non-crystalline In-Zn oxide of metal composition In:Zn = 1:3, In atom (bonded to 6 O; 2.81 Å from the defect) at an O vacancy holding two H (charge +2; as one H on metal and a hydroxyl; the missing O was bonded to 2 In and 2 Zn; nearest metals Zn at 1.8 Å, Zn at 2.3 Å, In at 2.5 Å, In at 2.6 Å and Zn at 2.8 Å); LAK on r2SCAN geometries (remark: such values missed their lab check, which had only other elements; a learned potential made the glass); quadrupole coupling C_Q of ¹¹⁵In: -198 MHz
gas-phase reaction La(OMe)3 → La(OMe)2 + OMe; a collision-limit estimate on ωB97M-V//PBE0-D3(BJ) (remark: not checked against measurements); log10 of an upper bound on the high-pressure rate constant in s⁻¹ (200 °C): -31.9; log10 of an upper bound on the high-pressure rate constant in s⁻¹ (300 °C): -23.2; log10 of an upper bound on the high-pressure rate constant in s⁻¹ (400 °C): -17.1
glassy Ga2O3, one H2 molecule, bottleneck geometry for a single cell: centre to nearest atom of the empty glass 1.98 Å, ring composition 4 Ga and 4 O, shortest guest–glass separation H···O 1.89 Å; rev-vdW-DF2 on r2SCAN+rVV10 geometries (remark: not checked against measurements; a learned potential made the glass; for the intact gas, which may also react with the glass; a lower site may be missing); barrier to diffusion (highest point of the easiest path through the glass, relative to the lowest site): 1.17 eV
single H atom inserted into amorphous Pd78Cu6Si16, single cell, highest saddle point on the lowest-barrier percolation path, Pd neighbors at 1.70, 1.74 and 1.75 Å, no ZPE correction; RPBE on rescaled r2SCAN geometries (remark: the same calculation in r2SCAN missed its lab check on diffusion barriers; for H in metallic glasses such barriers are mostly above the measured ones; a learned potential made the glass); activation energy of permeation (per atom, from H2 gas): 0.24 eV
hexagonal GaN, Er dopant on a Ga site (Er_Ga), uncharged defects, mean over crystal directions; PBEsol (partly with r2SCAN force constants) + T-matrix and Boltzmann transport (remark: the same calculation in r2SCAN missed its lab check; from a small supercell, whose images affect the defect strongly); lattice thermal conductivity at 300 K (1e17 defects/cm³): 223 W/(m K); lattice thermal conductivity at 300 K (1e18 defects/cm³): 216 W/(m K); lattice thermal conductivity at 300 K (1e19 defects/cm³): 178 W/(m K); lattice thermal conductivity at 300 K (1e20 defects/cm³): 94.7 W/(m K); lattice thermal conductivity at 300 K (1e21 defects/cm³): 30.5 W/(m K)
interstitial H in amorphous Ga-Zn oxide (Ga:Zn = 1:5), charge +1, as a hydroxyl whose O is bonded to Zn at 2.01 Å, Zn at 2.03 Å, Zn at 2.07 Å, with the next O 2.2 Å from H; DFT (r2SCAN) (remark: a learned potential made the glass; this method's wavenumbers just missed their lab check); harmonic O-H stretch wavenumber: 3664 cm-1; O-H bond length: 0.968 Å; Bader charge of H: 0.57 e
ZB GaAs, Ga-on-As antisite (Ga_As), charge +1, spin 3/2, about Td symmetry, nucleus: Ga with 4 Ga at 2.56 to 2.59 Å, part of the defect and with the most spin; hybrid DFT (HSE06) (remark: the ground state is unsure; the isotropic part lacks core polarization); principal ⁶⁹Ga hyperfine value (smallest in size): -119 MHz; principal ⁶⁹Ga hyperfine value (middle in size): -119 MHz; principal ⁶⁹Ga hyperfine value (largest in size): -119 MHz
adsorbate-free Pt(111), one impact of a neutral 6.8 eV Xe atom, projectile launched 45° from the normal, aimed to miss one top-layer platinum atom by 1.53 Å and another by 1.54 Å, 0 K substrate, depths taken from the highest host atom, negative above it; r2SCAN molecular dynamics (remark: one trajectory, not a mean); distance from the projectile to its nearest atom (at 117.6 fs): 2.21 Å; distance from the projectile to its nearest atom (at 134.5 fs): 2.36 Å; distance from the projectile to its nearest atom (at 190.3 fs): 2.76 Å; distance from the projectile to its nearest atom (at 243.3 fs): 3.52 Å; distance from the projectile to its nearest atom (at 295.6 fs): 3.83 Å; distance from the projectile to its nearest atom (at 348.1 fs): 4.53 Å
low quartz (SiO2), F–H defect pair (F_O–H_i), charge +1, spin 1/2, about C1 symmetry, nucleus: O with 2 Si at 1.59 to 1.64 Å, 2.34 Å from the atom with the most spin; r2SCAN on HSE06 geometries (remark: this charge is never the stable one); quadrupole coupling eQVzz/h of ¹⁷O: -4.99 MHz; net spin on the atom (in its Voronoi cell): 0.056 electrons
LuNi4B (P6/mmm), averaged over orientations, single crystal with fully diffuse surfaces; r2SCAN + a Boltzmann size-effect model (remark: not checked against measurements; its bulk resistivity comes from a calculation that missed its lab check); square-wire resistivity at 295 K (5 nm wide): 59.0 μΩ cm; square-wire resistivity at 295 K (10 nm wide): 39.8 μΩ cm; square-wire resistivity at 295 K (20 nm wide): 30.0 μΩ cm; square-wire resistivity at 295 K (50 nm wide): 24.3 μΩ cm
hexagonal ZnO (P63mc, no. 186), I2 stacking fault on (0001), stretched by 3% perpendicular to the plane, with the work term for that constant stress included; PBEsol on r2SCAN geometries (remark: not checked against measurements); fault energy: 41.8 mJ/m²
Σ15 (5-12)[11-2] symmetric tilt grain boundary in rock-salt MgO; DFT (r2SCAN); shortest Mg-Mg distance: 2.73 Å; shortest Mg-O distance: 1.84 Å; shortest O-O distance: 2.80 Å
the reaction C2H2* → 2 CH* on Co/Si-terminated CoSi(100); rev-vdW-DF2; C-C distance in the transition state (breaking bond): 2.10 Å; magnitude of the transition state's imaginary frequency (rigid slab): 248 cm-1; net Bader charge on the adsorbate in the transition state: -1.89 e; zero-point correction to the forward barrier: -0.08 eV
β-Si3N4 (P63/m, no. 176), Sb dopant on a N site (Sb_N), charge -1, spin 1/2, on the N site with 3 Si at a mean 1.74 Å, about Cs symmetry, nucleus: Si with 4 N at 1.73 to 1.74 Å, 4.59 Å from the atom with the most spin; DD-PBE0 on HSE06 geometries (remark: this charge is never the stable one); net spin on the atom (in its Voronoi cell): 0.018 electrons
single In adatom on a free-standing pristine 1T-PtSe2 monolayer, where the atom settles on the sheet; r2SCAN+rVV10 (remark: this method missed its lab check); distance from the sheet's mid-plane: 3.37 Å
SiO2-on-Si(001) system compressed by 1.5% along both in-plane axes, Si atom (bonded to 1 H at 1.58 Å and 3 Si at 2.30 to 2.33 Å; bonded to the added H; 7.5 Å into the Si from the interface) at interstitial H (charge +1; 8.1 Å into the Si from the interface) in a stack; HSE06 ΔSCF (remark: atoms' shifts narrowly missed their lab check; one small model of the interface; the frozen core made Si's shifts 12% too large in test molecules); core-level Si 2p binding-energy shift (relative to the mean line inside the Si without the defect): 1.06 eV
Ti on Hf's site in a stack of monoclinic HfO2(010) between TiN(001) electrodes with 3.7 more O per nm², interface #1, 3.2 Å from the electrode's outermost atomic layer, in the monoclinic phase of HfO2, CN = 6 (O), 9.4×10¹³/cm²; hybrid DFT (HSE06) (remark: one site in one model); number of Bader electrons that the electrode gains from the defect: 0.04; Bader charge of the Ti atom: 2.40 e
Ni2Si (Pnma), (100) surface, outer planes as cut: Si/Ni/Ni/Ni at depths of 0.0/0.2/0.9/1.3 Å, axes: 5.0 × 3.7 × 7.0 Å; rev-vdW-DF2 (remark: not checked against measurements); work function: 4.89 eV [experiment: Ni2Si (Pnma): work function = 4.94 eV]
the gas-phase dissociation TiCl2Br → TiCl2 + Br; B2GP-PLYP-D3(BJ)//ωB97X-D3(BJ) (remark: not checked against measurements); bond dissociation energy at 0 K: 3.83 eV
amorphous In-Ga-Zn oxide (In:Ga:Zn = 2:1:3), In atom (bonded to 6 O; 3.51 Å from the defect) at an O vacancy holding one H (charge +1; as H on metal; the missing O was bonded to 1 In and 2 Zn; nearest metals Zn at 2.0 Å, Zn at 2.2 Å, In at 2.5 Å, Zn at 3.0 Å and In at 3.1 Å); DFT (r2SCAN) (remark: such values missed their lab check, which had only other elements; a learned potential made the glass); quadrupole coupling C_Q of ¹¹⁵In: 210 MHz; field-gradient asymmetry η: 0.60
interstitial O in amorphous In-Ga-Zn oxide (In:Ga:Zn = 4:1:1), charge 0, as a peroxide ion, with O bonded to Ga at 1.94 Å, Zn at 2.11 Å, In at 2.47 Å, and O bonded to In at 2.25 Å, In at 2.29 Å; DFT (r2SCAN) (remark: a learned potential made the glass); O-O bond length: 1.491 Å; highest harmonic wavenumber of the defect's atoms, with the host held: 829 cm-1; mean Bader charge of that O: -0.71 e
dissociative (e,2e) ionization of gas-phase MgBr(OH) to OH⁺ and neutral MgBr; r2SCAN-D4//ωB97X-D3(BJ) (remark: not checked against measurements); thermochemical threshold energy at 0 K: 17.42 eV
gaseous SiHEt2, name: diethylhydridosilicon; ωB97M-V//ωB97X-D3(BJ) (remark: not checked against measurements); vertical ionization energy: 7.34 eV; adiabatic ionization energy: 6.35 eV; vertical electron affinity: 0.50 eV; anion vertical detachment energy: 1.58 eV
non-crystalline InGaZnO4 formed by cooling at 270 kelvin per picosecond, O atom (bonded to 3 Ga at 1.86 to 1.93 Å), undefected host, quenched structure no. 5; r2SCAN with semicore states (remark: such values missed their lab check; a learned potential made the glass); quadrupole coupling C_Q of ¹⁷O: 6.44 MHz
bare (110) face of RuAl, Ru atom (bonded to 7 C, and to 2 Al of the surface) of intact adsorbed tricarbonyl(2,3-dimethylbutadiene)ruthenium, adsorbed at a surface density of 1.00 × 10¹⁴ per cm²; PBEsol ΔSCF on r2SCAN+rVV10 geometries (remark: its lab check passed, but had no case like this; its calibration, in a metal, may not carry over; at best metastable, as a reacted form is lower; less sure for a transition metal in a compound); core-level Ru 3d5/2 binding energy (from the Fermi level, calibrated to one measured line): 280.21 eV
hexagonal AlN (layered, basal planes fixed flat) with 12.5% Be cation-site occupancy and a compensating N-site vacancy fraction of 4.17%, fully relaxed Al42Be6N46 supercell, one special quasi-random structure; HSE06 on r2SCAN+rVV10 geometries (remark: not checked against measurements); highest filled level relative to the wurtzite phase's (aligned at the anions): 0.98 eV; lowest empty level relative to the wurtzite phase's (aligned at the anions): -0.04 eV
aqueous Si(OSi(OH)3)2(OH)-OSi(OH)3, pre-attack state, target bond denoted by the dash; ωB97M-V/SMD//B3LYP-D4; Si-O Wiberg bond order (bond to the leaving group): 0.72; intrinsic atomic orbital charge on the central Si: 1.98 e; intrinsic atomic orbital charge on the leaving O: -1.02 e; HOMO energy: -11.511 eV; LUMO energy (may be a diffuse state): 0.395 eV
rutile TiO2 (P42/mnm, no. 136), H–H defect pair (H_i–H_i), charge 0, spin 1, about C1 symmetry, nucleus: Ti with 6 O at 1.98 to 2.04 Å, with the most spin; hybrid DFT (HSE06) (remark: hardly checked against measurements for such a metal; much of the isotropic part may be the PAW potential's error; the orbital term is left out, and may be large); isotropic ⁴⁷Ti hyperfine coupling a: 15.2 MHz
gas-phase reaction SiI3N(C(CH3)(NCH(CH3)2))(CH(CH3)2) → CH3CH(CH3)NC(CH3)NC(CH3)CH3 + SiHI3; PBE0-D3(BJ) (remark: the same calculation in ωB97M-V missed its lab check on main-group barriers); activation enthalpy at 298 K (one step): 196.3 kJ/mol; activation entropy at 298 K and 1 bar (one step): -7 J/(mol K)
the sublimation Ga2(C4H7O2)2(Et)4(s) → Ga2(C4H7O2)2(Et)4(g) (C4H7O2 has SMILES CC(=O)C(C)[O-]), molecular crystal, space group P-1, 2 formula units per primitive cell, hypothetical packing copied from the Al analogue, an ordered model of a disordered crystal; PBE0-D4//rev-vdW-DF2 (remark: the same calculation in rev-vdW-DF2 missed its lab check on differences between like compounds); static sublimation energy (no vibrations): 122.6 kJ/mol; sublimation enthalpy at 298 K (estimated as the static energy minus 2RT): 117.6 kJ/mol; D4 dispersion part of the static sublimation energy: 122.5 kJ/mol
L12 TiPd3, cell and coordinates from the r²SCAN meta-GGA; LAK + Boltzmann transport with a constant mean free path (remark: not checked against measurements); transverse orbital magnetoresistance Δρ/ρ (averaged over three axes, with field times mean free path at 100 T nm): 0.66 %; transverse orbital magnetoresistance Δρ/ρ (averaged over three axes, with field times mean free path at 1000 T nm): 36 %; longitudinal orbital magnetoresistance Δρ/ρ (averaged over three axes, with field times mean free path at 100 T nm): 0.11 %; longitudinal orbital magnetoresistance Δρ/ρ (averaged over three axes, with field times mean free path at 1000 T nm): 0.55 %
gas-phase reaction HfCl4 + cyclo[CH2SiH2CH2SiH2] → Hf(CH2SiH2CH2SiH2Cl)Cl3, second reactant: a molecular model of a carbosilane ring of two Si; surface modeled: a low-k organosilicate; ωB97X-D3(BJ) (remark: another of the model's groups binds in the highest saddle, which may lie too low); activation entropy at 298 K and 1 bar (from separated reactants, singlet path): -176.8 J/(mol K); zero-point contribution to the activation enthalpy (from separated reactants, singlet path): 6.4 kJ/mol